Calculations on substitutionally Sb-doped Zn₂SnO₄ (P₄₁₂₂) (12.5% of Zn sites, 3.1×10²¹ cm⁻³) (periodic array of neutral dopants, site beside 4 O, at the undoped r2SCAN lattice, a competing form, moved to the site beside 6 O, site symmetry 2) with r2SCAN meta-GGA (remark: not checked against measurements) yield a ΔE relative to the preferred form with site symmetry 2 of 0.59 eV, a mean NN distance dNN of Sb of 2.266 Å, a min. NN distance of Sb of 2.120 Å, a longest bond length around Sb of 2.409 Å and a magnitude of the Sb off-centring from the lattice site of 0.13 Å.